First-principles data

Task: estimate the PBEsol result for InAlGaSbAs2 [C2].
Answer: energy of mixing ΔE$_{mix}$ (reference states: InAl$_2$SbAs$_2$ and InGa$_2$SbAs$_2$, both in space group Imm2) 2.150 meV per atom